Calculated properties

We ran transition-state theory on optB88-vdW//r²SCAN+rVV10 on (2,4-dimethylpentadienyl)(ethylcyclopentadienyl)ruthenium adsorbed on a full inhibitor layer of (dimethylamino)trimethylsilane (bound by SiMe3(NMe2) + H* → SiC3H9* + C2H7N; 2.8 per nm²), less one molecule per cell, on amorphous SiO2 with 4.1 OH/nm² (1.45 nm² supercell) (remark: not checked against measurements; one patch of a glass that a learned potential made; the slab has a lower form; with estimated vibrations) and found that its Arrhenius activation energy of molecular desorption (250 °C) is 0.93 eV, its log10 of the rate constant of molecular desorption in s⁻¹ (150 °C) is 7.8, its log10 of the rate constant of molecular desorption in s⁻¹ (250 °C) is 9.9 and its log10 of the rate constant of molecular desorption in s⁻¹ (350 °C) is 11.3.